Simulation summary

Cd3 P4 Sb4 Zn1 [#1] | hybrid DFT (HSE06) (remark: doubtful: it includes the strain energy of another functional's geometry) | mixing energy relative to CdSbP and ZnSbP in the C2 structure: -0.672 meV/atom